compound, space group, theory, bulk modulus B [GPa]
Ga2Mg2BaN4, No. 8, r2SCAN, 129
Te6O11Cl2, Cmcm, r2SCAN+rVV10, 44
NiPt15Se16, Fmmm, r2SCAN, 116
Ni7Fe, No. 123, r2SCAN, 214
GaTl2Ho5, No. 140, r2SCAN, 60
CuPt2Sc, No. 123, r2SCAN, 186
Ti2AlCa3Si3O14F, No. 2, r2SCAN, 137
Ag3PmTe3, No. 148, r2SCAN, 39
Ru3Ta2Mg, No. 164, r2SCAN, 236
Pd3Sb, No. 51, r2SCAN, 160
Pb3CaTe4, No. 221, r2SCAN, 42
Sn15MnTe16, No. 229, r2SCAN+rVV10, 39